First-principles data

crystal & symmetry & system & theory & remark & result \\
\hline
(100) LiF surface & - & ligand transfer F* + BBr3 → Br* + BFBr2, which hands Br to a top Li atom (originally bonded to 5 F), 1.18 nm² cell & RPBE//r2SCAN+rVV10 & not checked against measurements & binding energy of the reactant on the surface before reaction (negative if bound) 0.06 eV; energy of reaction between the separated reactants and the separated products -0.14 eV; ΔE$_{rxn}$ (separated reactants → adsorbed products, before desorption) 0.03 eV; E$_{des}$ of the gaseous product -0.17 eV \\
O interstitial close to the Si(001)/Si$_{4}$O$_{5}$N$_{2}$ interface & - & 0.6 Å into the Si from interface 1, bonded to 2 Si at charge 0, Fermi level at the VBM of Si, against O2 molecules & HISS & one site in one model; not checked against measurements & formation energy of the defect with charge q = 0 -4.93 eV \\
the aqueous cleavage of the Sn-O bond of Sn(OH)F2-OSn(OH)3 (a cluster model of SnO2) by water & - & 3 further explicit waters, in pure water, hydrolysis & ωB97M-V/SMD//B3LYP-D4 & this method missed its lab check; the metal has fewer neighbors than in many solids, so may react far more easily than its film; the metal may hold too few waters; ωB97M-V's barriers on metals are below measured ones; forms with a further bridge, which can be much lower, were left out & gas-phase electronic term ΔE‡_gas of the Gibbs energy of activation at 25 °C 71.5 kJ mol⁻¹; continuum solvation contribution to the Gibbs energy of activation at 25 °C -18.7 kJ mol⁻¹; zero-point component ΔE$_{ZPE}$ of the Gibbs activation energy at 25 °C -1.4 kJ mol⁻¹; ΔH‡_thermal (25 °C, excl. ZPE) -0.6 kJ mol⁻¹; entropic barrier −TΔS‡ at 25 °C 0.6 kJ mol⁻¹ \\
4H-carborundum & - & Au interstitial, 4H polytype, charge +2, spin 1/2, about Cs symmetry, nucleus: Au with 4 C at 2.04 to 2.38 Å and 1 Si at 2.31 Å, part of the defect, 2.1 Å from the atom with the most spin & r2SCAN on HSE06 geometries & transition-metal guests' couplings missed their lab check; rough, as it's sensitive to the k-mesh; the orbital term is left out, and may be large & A$_{iso}$(¹⁹⁷Au) -30.0 MHz; b(¹⁹⁷Au) (A$_{∥}$ = A$_{iso}$ + 2b) 21.0 MHz \\
bare Ru(10$\bar{1}$0) surface & - & ordered monolayer of the thiol C8H18S (R-SH → RS* + ½ H2, R = octyl) & BEEF-vdW on rev-vdW-DF2 geometries & this kind of calculation missed its lab check & molecular surface concentration (3.49 or 4.36, whichever has the lower energy per molecule) 4.36 molecules/nm² \\
SiHCl3 adsorbed on Si-terminated CoSi2(111) precovered with 1.3 iPr-amd per nm² & - & 1.49 nm² cell, iPr-amd: N,N'-diisopropylacetamidinate & optB88-vdW//rev-vdW-DF2 & the same calculation in rev-vdW-DF2 missed its lab check on clean surfaces; the clean surface's cell may differ in width & shift in adsorption energy vs. the clean surface (positive if weaker) -0.08 eV \\
Ga_B next to an adsorbed H atom in freestanding single-layer h-BN & - & - & HSE06 hybrid DFT & such sites, shapes and spins missed their lab check & net Bader charge of Ga in the -1 charge state 1.60 e; minimum H–Ga distance for defect charge -1 1.56 Å; net Bader charge of H in the -1 charge state -0.44 e \\
an extra Ir atom in amorphous sp²-bonded BN & - & mean over cells' lowest sites & r2SCAN meta-GGA & not checked against measurements; the glass is a bond-switching model; the guest binds to a flaw of the glass in some cells & (+/0) charge transition level above the VBM 0.58 eV; (0/−) charge transition level above the VBM 1.21 eV \\
BAs & F-43m & in uniaxial strain normal to (100), lateral lattice held & r2SCAN meta-GGA & - & stiffness of the softest long-wavelength acoustic mode at a tensile strain of 27% 8.3 GPa \\
NH$_{2}$/H-terminated Si(100)-(2×1) (one of each per dimer, all NH$_{2}$ on the same side of the dimer row) & - & band of the antisymmetric N-H stretch of NH2 bonded to Si (4 modes per cell), 1.2 nm² cell & DFT (PBEsol) & not checked against measurements & infrared intensity I$_{⊥}$ (per cell, field perpendicular to the surface plane) 3.1 km/mol \\
amorphous InGaZnO_x (In/Ga/Zn molar ratio 1/2/1) & - & Zn atom (bonded to 4 O at 1.93 to 2.03 Å), defect-free, quenched sample 7 & LAK on r2SCAN geometries & such values missed their lab check; a learned potential made the glass & ⁶⁷Zn NMR quadrupolar coupling parameter C_Q 17.3 MHz \\
sapphire (aluminum(III) oxide) & - & C-Ge pair (C$_{Al}$–Ge$_{Al}$), in its lowest form at each charge & HSE06 hybrid DFT & not checked against measurements & P$_{min}$ (q = +2, E$_{F}$ at VBM), lowest principal value of the elastic dipole tensor P$_{ij}$ (P > 0 for expansion) -4.3 eV; intermediate principal value of the elastic dipole tensor (positive = expansive) for charge state +2, Fermi level at the VBM -4.3 eV; highest principal component of the elastic dipole tensor, P$_{max}$ (charge state +2, Fermi level at the valence band maximum, positive for expansion of the host) 22.6 eV \\
W:MgZnO$_{2}$ (Pmc2₁) at [W] = 6.6×10²⁰ cm⁻³, i.e. 3.12% of the Mg sites & - & ordered alloy, periodic array of neutral dopants, at the undoped r2SCAN lattice, site symmetry m, no spin-orbit coupling & r2SCAN meta-GGA & not checked against measurements; another form is close in energy, and other methods may prefer it & mean energy of the minority-spin W d level in the conduction band relative to the VBM 4.85 eV; bottom of the minority-spin W d level in the conduction band above the valence band edge 4.55 eV; highest energy of the minority-spin W d-like states in the conduction band above the top of the valence band 5.36 eV; occupancy of the minority-spin W d resonance in the conduction band 0.0 %; W character of the minority-spin W d resonance in the conduction band 61 % \\
rock-salt-structured CaO with Ca-site Sr substitution (4 in 16 f.u.) & - & one quasi-random cell, stress-free, space group Fmm2, pseudocubic axes a ≤ b ≤ c & DFT-LDA & not checked against measurements; includes local shifts around the defects & avg. Ca polar shift ∥ a 0.000 Å; site-averaged Ca polar displacement δ$_{b}$ 0.000 Å; mean polar off-centring of calcium along the c axis 0.000 Å; ionic polarisation using formal charges 0.0 μC cm⁻² \\
a-InZnO (In:Zn = 1:1) & - & O atom (neighbours Zn at 1.84 Å (which has 4 O), Zn at 1.86 Å (4 O), In at 2.05 Å (5 O); 3.91 Å from the defect) at interstitial H (charge -1; as H on metal; nearest metals Zn at 1.6 Å, In at 2.0 Å, Zn at 2.4 Å, Zn at 2.7 Å and Zn at 3.1 Å) & r2SCAN ΔSCF & not checked against measurements; a learned potential made the glass; usually not the lowest form at this charge; includes a lasting rearrangement of the glass; without the cell's charged background, about 0.2 eV higher per unit of positive charge & O 1s core-level shift (CLS) from the mean O binding energy in the pristine film -0.41 eV \\
P substituted at the Ta position in non-crystalline Ta$_{40}$W$_{35}$Si$_{25}$ & - & mean over sites & r2SCAN meta-GGA & not checked against measurements; a learned potential made the glass; only 1 site gave a value; sites were chosen for an easy hop of the host's atom & hopping barrier to a neighbouring vacant Ta site 0.34 eV \\
bare β-Si3N4(0001) & - & Cl atom (bonded to Ta; Cl-Ta 2.30 Å) of intact adsorbed TaCl5, coverage 0.67 per nm² & r2SCAN ΔSCF on r2SCAN+rVV10 geometries & not checked against measurements; the surface is metastable, as it has a lower form; partly dissociated, with a bond stretched by over 18%; less sure, as electrons probably drifted into a level that the hole pulls down & core-level Cl 2p3/2 binding-energy shift relative to Cl bonded to Ta in gaseous TaCl$_{5}$, a mean over 5 such atoms -0.91 eV; chlorine 2p3/2 shift, final-state (screening) part, relative to Cl bonded to Ta in gaseous TaCl$_{5}$, averaged over 5 such atoms -1.45 eV \\
gas-phase reaction HfCl4 + SiH3OH → Hf(OSiH3)Cl3 + HCl & - & second reactant: a molecular model of a lone silanol, in its smallest model; surface modeled: silica & ωB97X-D3(BJ) & - & ΔS$_{r}$(T = 298 K, P = 1 bar) -2.7 J/(mol K) \\
•N≡Si2Ga dangling bond with an added F, near the interface of Si$_{3}$N$_{4}$ on polar-face Al$_{0.25}$Ga$_{0.75}$N & - & 1.1 Å into the amorphous Si3N4 from interface 1, the metal face, (0001), of Al0.25Ga0.75N against Si3N4 & HSE06 hybrid DFT & one site in one model; one charge is only metastable; the glass itself may hold the carrier; a lower structure may be missing; the passivant also bonds to other atoms; the carrier is trapped on other atoms nearby; this method missed its lab check & thermodynamic charge-state transition energy (+2/+1) from the valence band top of Al$_{0.25}$Ga$_{0.75}$N 0.51 eV \\
zircon-type ZrSiO$_{4}$ & - & Al-for-Si substitution, net spin 1 μB at charge 0 and 0 μB at charge -1 & DD-r2SCAN & the same atoms are lower as another defect & generalized coordinate change ΔQ, charge states 0/-1 2.52 amu^½ Å; largest atomic displacement between the 0 and -1 charge states 0.19 Å \\
CdTe (cadmium(II) telluride) & - & Cu-for-Cd substitution, net spin 1 μB at charge 0 and 0 μB at charge -1 & HISS & from an extrapolated curve; such barriers missed their lab check, and real ones can be far lower & classical barrier for hole capture at charge state -1 (configuration-coordinate diagram) 0.03 eV; Marcus activation energy for hole capture by the defect in charge state -1 0.02 eV \\
Al$_{2}$O$_{3}$ layer on the (0001) surface of GaN & - & Al atom (bonded to 5 O at 1.81 to 1.92 Å; 2.3 Å from the defect's centre; 4.4 Å into the amorphous Al2O3 from the interface at the Ga face (0001) of GaN) at interstitial H (charge +1; 5.3 Å into the amorphous Al2O3 from the interface at the N face (000-1) of GaN) in a stack & HSE06 hybrid DFT & one small model of the interface; the glass has partly ordered; includes a wider rearrangement of the stack & net charge on Al from ground-state IAO population analysis 1.35 e \\
amorphous In-Zn oxide (In:Zn = 5:1) & - & In atom (with a share of the trapped electrons; neighbours O at 2.12, 2.15 and 2.18 Å; nearest metal Zn at 2.76 Å; 1.23 Å from the defect) at an O vacancy (charge 0; the missing O was bonded to 2 In and 1 Zn; nearest metals In at 1.2 Å, In at 2.1 Å, Zn at 2.2 Å, Zn at 3.1 Å and In at 3.4 Å) & r2SCAN meta-GGA & a learned potential made the glass & s-electron gain inside the atomic sphere vs. the same atom with no defect 0.18 \\
SiO$_{2}$/Si(001) (biaxial strain: 1.5%, compressive) & - & Si atom (bonded to 4 O at 1.61 to 1.62 Å; bonded to the added O; 4.7 Å into the amorphous SiO2 from the interface) at interstitial O (charge -1; spin moment 1 μB; 4.1 Å into the amorphous SiO2 from the interface) in a stack & PBEsol ΔSCF on HSE06 geometries & atoms' shifts narrowly missed their lab check; one small model of the interface; the mean of any spin-split line; includes a wider rearrangement of the stack; atoms move off their sites; a lower structure may be missing; the frozen core made Si's shifts 12% too large in test molecules; not converged with the cell's size & Si 2p chemical shift relative to the same atom in the absence of the defect -0.33 eV \\